Computed values

r2SCAN on HSE06 geometries predicts that N on O's site next to a vacancy of Al in θ-Al2O3 (space group C2/m) (charge -1, spin 1/2, on the Al site with 4 O at a mean 1.77 Å and the O site with 3 Al at a mean 1.79 Å, about C1 symmetry, nucleus: Al with 5 O at 1.82 to 1.97 Å and 1 N at 2.02 Å, part of the defect, 2.02 Å from the atom with the most spin) (remark: this charge is never the stable one; the isotropic part lacks core polarization) has an isotropic hyperfine parameter a for ²⁷Al of -14.2 MHz and a ²⁷Al anisotropic hyperfine constant b (A∥ = a + 2b) of 1.20 MHz. PBEsol on HSE06 geometries gives O on the N site next to Ti on the Al site in wurtzite AlN (charge 0, spin 1, about Cs symmetry, nucleus: Al with 4 N at 1.85 to 1.90 Å, 3.19 Å from the atom with the most spin) (remark: the isotropic part lacks core polarization) an isotropic hyperfine parameter a for ²⁷Al of 5.10 MHz and a ²⁷Al anisotropic hyperfine constant b (A∥ = a + 2b) of -0.46 MHz.